Simulation summary

[LDA] orthorhombic calcium carbonate (CaCO₃) (#59), on the lattice of SrCO3: calculated direct gap Eg,dir = 4.135 eV
[HSE06] BaCaCd4As4 (Cmmm): calculated direct gap Eg,dir = 0.155 eV, median photon energy of the optical transitions = 2.925 eV
[DD-RSH-CAM] rhombohedral CB₄Cl₆O (#160), +1.5% shear strain between [0001] and [11-20]: calculated direct gap Eg,dir = 7.790 eV
[PBEsol] In3Al2Sb3As2 (Cm), at 1.5 GPa: calculated direct gap Eg,dir = 0.212 eV